a (001)-oriented B32 TlNa surface (d_slab = 11.2 Å) was studied in AM05, where its E_vac − EF equals 2.43 eV.